First-principles data

Formula & Symmetry & System & Functional & Remark & Result \\
\hline
monoclinic ZrO2 & P2_1/c & hafnium–oxygen defect pair (Hf_Zr–O_i), charge -1, spin 1/2, about C1 symmetry, nucleus: O with 3 Zr at 2.05 to 2.16 Å, 2.51 Å from the atom with the most spin & DD-PBE0 on HSE06 geometries & this charge is never the stable one & a_iso(¹⁷O) -8.19 MHz; axial component of the ¹⁷O hyperfine tensor, (A∥ − A_iso)/2 -6.11 MHz; spin-up minus spin-down electron count in the atom's Voronoi cell 0.034 electrons \\
α-Al2O3 & R-3c & Ta on Al's site, charge 0, spin 1, about C3 symmetry, nucleus: O with 4 Al at 1.86 to 2.00 Å, 3.22 Å from the atom with the most spin, mean of 3 alike & PBEsol on HSE06 geometries & - & a_iso(¹⁷O) -1.55 MHz; axial component of the ¹⁷O hyperfine tensor, (A∥ − A_iso)/2 -0.55 MHz; ¹⁷O nuclear quadrupole coupling e²Qq/h 2.17 MHz; spin-up minus spin-down electron count in the atom's Voronoi cell 0.013 electrons \\
HfO2 & Pca21 & Al on Hf's site next to Sc on Hf's site, charge -1, spin 1/2, about C1 symmetry, nucleus: O with 1 Sc at 2.04 Å and 2 Hf at 2.09 to 2.15 Å, 2.81 Å from the atom with the most spin & HSE06 & this charge is never the stable one; the electron may be partly the host's own & a_iso(¹⁷O) -7.65 MHz; axial component of the ¹⁷O hyperfine tensor, (A∥ − A_iso)/2 -5.92 MHz; ¹⁷O nuclear quadrupole coupling e²Qq/h 1.58 MHz; η_Q 0.51; spin-up minus spin-down electron count in the atom's Voronoi cell 0.033 electrons; integrated s spin density inside the atomic PAW sphere 0.001 electrons \\
HfZrO4 & Pc & tantalum–hydrogen defect pair (Ta_Hf–H_i), polar orthorhombic phase, Hf and Zr in alternate (001) planes, charge -1, spin 1/2, about C1 symmetry, nucleus: O with 1 Ta at 2.12 Å, 2 Zr at 2.19 to 2.23 Å and 1 Hf at 2.26 Å, 2.12 Å from the atom with the most spin & DD-PBE0 on HSE06 geometries & - & a_iso(¹⁷O) 0.61 MHz; axial component of the ¹⁷O hyperfine tensor, (A∥ − A_iso)/2 -4.46 MHz; ¹⁷O nuclear quadrupole coupling e²Qq/h 1.74 MHz; spin-up minus spin-down electron count in the atom's Voronoi cell 0.038 electrons \\